Computed values

We ran r²SCAN on orthorhombic AgMnSn<sub>6</sub>O<sub>16</sub> (Pmmm, orthorhombic) and found that its shear modulus μ is 84 GPa and its Young's modulus is 222 GPa.

We ran r²SCAN on rhombohedral Cu<sub>3</sub>Se<sub>8</sub> (R-3, rhombohedral) and found that its shear modulus μ is 17 GPa and its Young's modulus is 45 GPa.